formula  symmetry  system  functional  c-axis resistivity–mean free path product [10⁻¹⁶ Ω m²]
TiTaNbN3  I4mm, #107  fixed TiTaNbC3 cell  PBEsol  6.504